{"formula": "Ge3Nb4Ti", "sg": "No. 140", "xc": "DFT-r2SCAN", "unit cell dimension a [Å]": 10.19, "lattice parameter c [Å]": 5.054, "mass density [g/cm3]": 8.066, "avg. NN distance r_NN [Å]": 2.642, "shortest nearest-neighbor distance [Å]": 2.527}
{"formula": "PbO2", "sg": "Pnma", "case": "Au substituting for Pb, 1 in 8", "xc": "r2SCAN+rVV10", "density of states N(E) averaged over approximately E_F ± 0.4 eV [states/eV per atom]": 0.171}